First-principles data

ZnPo (space group F-43m) by the study of doping limits (r2SCAN, against HSE06's band edges) -> n-type doping limit below the conduction-band bottom -0.71 eV, p-type doping limit above the valence-band top -0.42 eV
Hf3Ru3SnAs2(11-21) slab (space group #189) by r²SCAN -> surface energy 1.7 J/m²
BiSb7Te12 (space group C2/m) by r2SCAN+D4 -> shear modulus 18 GPa, Young's modulus 45 GPa
Zr2CoCuSn2(10-12) slab (space group #156) by r²SCAN -> adsorption energy of whole CH4 in r2SCAN -0.32 eV
BaMg7Zn24O32 (space group #1) by r2SCANh -> calculated band gap 2.8 eV
InTeS (space group #14) by HSE -> calculated band gap 0.5 eV
CuGePS (space group #29), neutral v_{Cu} by r²SCAN -> change of the net moment by a vacancy 0.00 μB
Ti3BeP2 (space group Pnma) by r²SCAN -> bulk modulus 164 GPa